First-principles data

We ran HSE06 on tetragonal Mg4CdS4Se (No. 119) (-1.5% biaxial strain parallel to (110)) and found that its computed Eg is 3.6 eV.
We ran r2SCAN on rhombohedral Sc2AsO (No. 166) and found that its computed Eg is 0.0 eV.
When tetragonal Ru3WSi2 (No. 123) is calculated with HSEsol, the computed Eg is 0.0 eV.
When tetragonal In3O4I (No. 123) is calculated with r2SCAN, the computed Eg is 0.4 eV.
We ran HSE06 on cubic ScBa2AsO6 (No. 225) and found that its computed Eg is 4.6 eV.
We ran HSE06 on monoclinic TaTiC (No. 11) and found that its computed Eg is 0.0 eV.
We ran PBEsol on orthorhombic Sc4S3O4 (No. 38) and found that its computed Eg is 1.5 eV.
We ran HSE06 on WC-type tantalum arsenide and found that its computed Eg is 0.0 eV.